| Crystal | System | Theory | Remark | Highest occupied level relative to that of the polar Pca2_1 phase, aligned at the anions [eV] | ΔE_CBM vs polar Pca21 phase (anion alignment) [eV] |
|---|---|---|---|---|---|
| Ce:ZrO2, tetragonal P42/nmc, 12.5% cation-site substitution, dopants ordered into adjacent cation planes in turn perpendicular to the polar-phase b axis | Zr28Ce4O64 supercell, cell shape and volume relaxed to zero stress | HSE06 on r²SCAN+rVV10 geometries | not checked against measurements | -0.17 | 0.06 |